According to r2SCAN on r2SCAN+rVV10 geometries, intact adsorbed COS on adsorbate-free Mo (110) facet (coverage 0.89 per nm²) (remark: partly dissociated, with a bond stretched by over 18%; at best metastable, as a reacted form is lower) has an adsorbate-modified work function of 4.77 eV.

According to PBEsol on rescaled r2SCAN geometries, S$_\text{i}$ migration in Ru (ruthenium) (P6$_{3}$/mmc, No. 194) (remark: not checked against measurements; the small cell strains the interstitial, raising its energy; the small cell strains the saddle, raising its energy) has a migration energy for three-dimensional diffusion excluding zero-point energy of 1.11 eV and a ZPE-corrected 3D migration barrier (ZPE from r2SCAN) of 1.10 eV.

According to rev-vdW-DF2, the band of the symmetric N-C stretch of CH3 bonded to N (3 modes per cell) at the reacting site after the step Ge-H* + Hf(NMe2)4 → Ge-Hf(NMe2)3* + HNMe2 on Ge(111) with 100% of its topmost atoms present as Ge–H (one H each) (1.2 nm² cell) (remark: not checked against measurements; the product may have lower forms) has an infrared band strength per cell for out-of-plane polarisation of 9.9 km/mol.

At the rev-vdW-DF2 on r2SCAN+rVV10 geometries level, one NO molecule in amorphous TiSi2O6 (at one cell's bottleneck, in a ring of 7 Si and 7 O atoms, centred 1.76 Å from the nearest atom of the undisturbed glass, closest contact N to O 2.48 Å) (remark: not checked against measurements; a learned potential made the glass; the search can miss sites where the gas takes an electron or reacts) shows an activation energy for permeation, from the gas phase to the top of the easiest path through the glass of 0.81 eV and a migration energy E$_{m}$ (deepest site to the peak of the lowest-barrier path across the glass) of 1.32 eV.

According to RPBE-D3//r2SCAN+rVV10, acetylacetone (enol) adsorbed on hydroxylated α-Al2O3(0001), with 5.1 terminal OH and 5.1 bridging OH per nm² (coverage 0.73 per nm², intact) (remark: not checked against measurements; a bond of the surface opens) has an electronic adsorption energy ΔE$_{ads}$, exothermic negative of -1.17 eV.

According to r2SCAN molecular dynamics, the recoil ejection of O from the surface of bare monoclinic ZrO2(-111) (kick 25° from the outward normal at a random open azimuth to the O atom, which has 2 O-Zr bonds to the surface and is outermost, 1.33 nm² cell at 0 K, one trajectory after a recoil of 13.18 eV) has a potential energy gain after 5.11 fs of 1.76 eV, a potential energy gain after 9.92 fs of 3.98 eV, a potential energy gain after 16.31 fs of 5.85 eV, a potential energy gain after 23.44 fs of 6.92 eV, a potential energy gain after 32.38 fs of 7.76 eV and a potential energy gain after 44.7 fs of 8.57 eV.

According to r2SCAN molecular dynamics, the recoil ejection of GeH from the surface of dimerized Si$_{0.5}$Ge$_{0.5}$(100) (2×1) with one H adsorbed on every dimer atom (kick 50° from the outward normal at a random open azimuth to the group GeH as a whole, which has 2 Ge-Ge and 1 Ge-Si bonds to the surface and whose Ge lies 1.45 Å below the highest atom, 1.22 nm² cell at 0 K, one trajectory after a recoil of 9.039 eV) has a normal kinetic energy of GeH at 205.89 fs of 0.33 eV, a normal kinetic energy of GeH at 269.44 fs of 0.19 eV and a normal kinetic energy of GeH at 344.25 fs of 0.16 eV.

At the r2SCAN+rVV10 level, an interstitial iron atom in 1T-hafnium disulfide (P$\bar{3}$m1, No. 164) shows a shortest Fe–S separation, defect charge +3 of 2.47 Å, a shortest Fe–S separation, defect charge +2 of 2.51 Å, a shortest Fe–S separation, defect charge +1 of 2.52 Å and a shortest Fe–S separation, defect charge 0 of 2.24 Å.

According to HSE06 (partly with r2SCAN force constants) + T-matrix, iron on the silicon site in 4H-silicon carbide (P6$_{3}$mc, No. 186) (4H polytype, hexagonal (h) Si site, neutral) (remark: not checked against measurements; from a small supercell, whose images affect the defect strongly) has a lowest resonance frequency in phonon scattering from the phase shifts, including broad resonances of 7.6 THz.

At the r2SCAN with half a core hole level, an O atom (of a hydroxyl; neighbours Zn at 2.01 Å (which has 4 O), Ga at 2.03 Å (5 O), Zn at 2.12 Å (4 O); H at 0.992 Å; 0.99 Å from the defect) at interstitial H (charge +1; as a hydroxyl; nearest metals Ga at 2.4 Å, Zn at 2.4 Å, Zn at 2.6 Å, In at 2.6 Å and In at 2.7 Å) in amorphous multicomponent oxide with In, Ga and Zn cations in a mole ratio of 3:2:1 (1 eV broadening, energy scale calibrated to ZnO's measured peak) (remark: such values missed their lab check; a learned potential made the glass) shows an O K-edge onset energy (σ = 0.25 Mb) of 533.65 eV, an absorption-weighted mean photon energy ⟨E⟩ at the O K edge from 528 to 548 eV of 540.67 eV, a position of the 1st of 2 absorption peaks at the O K edge of 537.0 eV and a photon energy of O K-edge absorption peak 2 of 2 of 541.0 eV.

At the DD-r2SCAN level, scandium on the aluminum site complexed with a nitrogen interstitial in wurtzite aluminum nitride (in its lowest form at each charge) (remark: not checked against measurements) shows a lowest eigenvalue of the elastic dipole tensor in charge state 0 (positive for lattice expansion) of 15.1 eV, a median of the three elastic dipole tensor eigenvalues for the defect with charge 0 (positive when the crystal tends to expand) of 23.3 eV and a largest eigenvalue of the defect force-dipole tensor at charge 0 (positive when the defect expands the lattice) of 29.5 eV.

At the optB88-vdW on rev-vdW-DF2 geometries level, an ordered monolayer of the carboxylic acid C12H22O2 (R-COOH → RCOO* + ½ H2, R = undec-10-enyl) on Au(111) (clean surface) (remark: this kind of calculation missed its lab check; without the herringbone reconstruction) shows a grafting density giving the lowest per-molecule energy (of 3.92, 4.58 and 5.49) of 5.49 molecules/nm².

At the DFT (PBEsol) level, a single Ti adatom at an A step (with a square microfacet) of Os(0001) (remark: the same calculation in r2SCAN+rVV10 missed its lab check on metal adatoms) shows a ΔE$_{ads}$ at the bottom of the step, from the free atom (negative for exothermic adsorption) of -7.836 eV.

According to r2SCAN+rVV10, a c-HfO$_{2}$ (111) slab in vacuum (Fm-3m, 5 cation layers) (with 2 × (O replaced by NH) on each face per 44 Å² cell) (remark: not checked against measurements; the film left that phase as it relaxed, and what it became depends on the search) has a layer-resolved ECoN averaged over both slab faces, cation layer 1 from the surface of 6.4, a layer-resolved ECoN averaged over both slab faces, cation layer 2 from the surface of 7.2 and a layer-resolved ECoN averaged over both slab faces, cation layer 3 from the surface of 7.0.

At the HSE06 on r2SCAN geometries level, an O atom (bonded to 3 Ga; 3.45 Å from the defect) at an O vacancy (charge 0; the missing O was bonded to 1 In and 2 Ga; nearest metals Ga at 1.5 Å, Ga at 1.7 Å, In at 2.3 Å, In at 3.5 Å and In at 3.6 Å) in amorphous In-Ga-O with In:Ga = 1:1 (remark: such values missed their lab check; a learned potential made the glass) shows a ¹⁷O C_Q of 3.28 MHz.

According to TASK, near-interface O interstitial in HfO$_{2}$/Ge(001) (0.5 Å into the Ge from interface 1, the upper (001) face of Ge against HfO2, bonded to 2 Ge at charge +2, bonded to 1 Ge + 1 Hf at charge -2) (remark: one site in one model; includes a wider rearrangement of the stack; not converged with the cell's size; the same calculation in HSE06 missed its lab check) has a disproportionation energy U_eff for 2 D^q → D^(q+1) + D^(q−1), q = +1 of -0.55 eV.